First-principles data

CuAu-I-type Ga2SbAs, 1:1 superlattice by DFT-r2SCAN (remark: doubtful: the k-mesh, or the interpolation on it, may be too coarse) -> Voigt–Reuss–Hill shear modulus 39.80 GPa, Young's modulus (Voigt–Reuss–Hill average) 98.16 GPa, isotropic Poisson ratio (VRH) 0.233, Vickers hardness predicted by an empirical model 6.010 GPa, v_L (polycrystal) 4.592 km/s, transverse sound velocity v_t of the polycrystalline aggregate 2.709 km/s
TaWSe2S2 (space group P-6m2, No. 187), 2:2 superlattice by rev-vdW-DF2 -> Voigt–Reuss–Hill shear modulus 32.83 GPa, Young's modulus (Voigt–Reuss–Hill average) 81.74 GPa, c11 193.9 GPa, c12 49.76 GPa, c13 11.00 GPa, c33 53.78 GPa
HfMoCN (space group P3m1, No. 156), 1:1 superlattice by PET-OMAD-S (machine-learned potential) -> Voigt–Reuss–Hill shear modulus 150.9 GPa, Young's modulus (Voigt–Reuss–Hill average) 381.5 GPa, highest zone-center phonon frequency of the computed cell 668.7 cm^-1, isotropic Poisson ratio (VRH) 0.264, v_L (polycrystal) 6.486 km/s, transverse sound velocity v_t of the polycrystalline aggregate 3.673 km/s
Pb2CSi (space group R3m, No. 160) by PET-MAD-S 1.6 (machine-learned potential) -> Voigt–Reuss–Hill shear modulus 26.71 GPa, Young's modulus (Voigt–Reuss–Hill average) 69.23 GPa, c11 92.46 GPa, c12 35.36 GPa, c13 35.65 GPa, c33 112.9 GPa
SiGe (space group Pmma), 2 + 2 superlattice by SevenNet-0 (machine-learned potential) -> Voigt–Reuss–Hill shear modulus 33.03 GPa, Young's modulus (Voigt–Reuss–Hill average) 85.35 GPa
Li4GaBSb2 (space group R-3m, No. 166), 1:1 superlattice by PET-OMat-S (machine-learned potential) -> Voigt–Reuss–Hill shear modulus 12.71 GPa, Young's modulus (Voigt–Reuss–Hill average) 34.27 GPa, isotropic Poisson ratio (VRH) 0.348, v_L (polycrystal) 3.593 km/s, transverse sound velocity v_t of the polycrystalline aggregate 1.734 km/s, Debye temperature Θ_D from the average sound velocity 224.5 K
CdHgZn2Te4 (space group P3m1, No. 156), 1:1 superlattice by MACE-MPA-0 (machine-learned potential) -> Voigt–Reuss–Hill shear modulus 15.69 GPa, Young's modulus (Voigt–Reuss–Hill average) 41.51 GPa, c11 61.36 GPa, c12 32.28 GPa, c13 22.78 GPa, c33 73.24 GPa
LiCuClBr (space group Pm, No. 6), 1:1 superlattice by PET-OMat-S (machine-learned potential) -> Voigt–Reuss–Hill shear modulus 9.35 GPa, Young's modulus (Voigt–Reuss–Hill average) 25.59 GPa, highest zone-center phonon frequency of the computed cell 360.9 cm^-1, isotropic Poisson ratio (VRH) 0.368, v_L (polycrystal) 3.583 km/s, transverse sound velocity v_t of the polycrystalline aggregate 1.637 km/s